Crystal & Symmetry & System & Method & Remark & Result \\
\hline
dehydrated amorphous SiO2 with 1.4 free OH groups per nm² and strained, exposed Si atoms & - & reaction B2H6 → B2H5* + H* (in which further bonds part too, opening one of the surface's Si-O bonds), at a gas pressure of 10 Pa, in a 1.45 nm² simulation cell & transition-state theory on ωB97M-V//r²SCAN+rVV10 & r2SCAN+rVV10 missed its lab check on sticking probabilities; one patch of a glass that a learned potential made; other bonds change too; the slab has a lower form & log10 of the rate constant of the reverse reaction in s⁻¹ at 250 °C -4.4 \\
gas-phase dissociative electron attachment e⁻ + SiMe3(OEt) → SiMe3 + OEt⁻ & - & - & PBE0-D3(BJ)//ωB97X-D3(BJ) & not checked against measurements & thermochemical threshold at 0 K 3.26 eV \\
dimer-reconstructed Si(100)-(2×1) surface with each dimer atom capped by one Br & - & etch step (*Si)2(*SiBr)SiBr + Br2(g) → (*Si)(*SiBr)SiBr2 + *SiBr (Br2 breaking the Si-Si back bond), surface area of 1.18 nm² per cell & transition-state theory on rev-vdW-DF2//r²SCAN+rVV10 & r2SCAN+rVV10 missed its lab check on barriers; a lower path may exist & log10 of the reaction rate per free site (s⁻¹) from the gas at 1 Torr and 25 °C -26.2; log10 of the reaction rate per free site (s⁻¹) from the gas at 1 Torr and 250 °C -14.1; log10 of the reaction rate per free site (s⁻¹) from the gas at 1 Torr and 600 °C -7.5; log10 k (k in s⁻¹) at 25 °C, starting from the adsorbed state -18.7; log10 k (k in s⁻¹) at 250 °C, starting from the adsorbed state -5.5 \\
cyclo[CH2CH2CH2CHCH2CH2CHCH] on the Al termination of θ-CuAl2(001) & - & - & rev-vdW-DF2 & - & minimum bond length from adsorbed-species carbon to surface aluminum 2.04 angstrom; longest C-C bond length in the adsorbate 1.55 angstrom \\
F-doped ZnO (P63mc, 6.25% of O sites substituted, 2.6×10²¹ cm⁻³) & - & neutral dopants arranged periodically, fixed undoped r2SCAN cell, without spin-orbit interaction & LAK on r²SCAN geometries & the same calculation in HSE06 missed its lab check & theoretical band gap change of the undoped host at the same electron concentration in a jellium background -0.026 eV; increase in the optical gap ΔE_g,opt (undoped host, equal electron density in jellium) 1.948 eV; electron optical effective mass (undoped host, same electron concentration, jellium background) 0.579 m_0; unscreened plasma energy E_p of the undoped host with an equal conduction-electron density on a uniform positive background 2.51 eV \\
near-interface Si dangling bond with three Si back-bonds at Al2O3/Si(001) & - & 0.5 Å into the Si from interface 2, the lower (001) face of Si against Al2O3, total charge 0, reaction: Si• + H2O → Si-OH + H & LC-ωPBE & one path at one site in one model; the released atom ends up bonded, not free; an end point may not be fully relaxed; the path dips below its start; not checked against measurements & forward activation energy 1.02 eV \\
amorphous oxide of In and Zn in the atomic ratio 1:1 & - & O atom (bonded to 2 In and 2 Zn at 2.09 to 2.13 Å), defect-free, melt-quenched sample 3 & DFT (r2SCAN) & such values missed their lab check; a learned potential made the glass & NQCC C_Q for ¹⁷O 3.22 MHz; quadrupolar asymmetry parameter η_Q 0.56 \\
alpha-Ti & P63/mmc & Nb on Ti's site & RPBE & the same calculation in PBEsol missed its lab check & P_min, lowest principal value of the elastic dipole tensor P_ij (P > 0 for expansion) 0.3 eV; middle principal value of the elastic dipole tensor P_ij (positive = expands the crystal) 0.3 eV; largest principal value of the elastic dipole tensor (positive for lattice expansion) 1.6 eV \\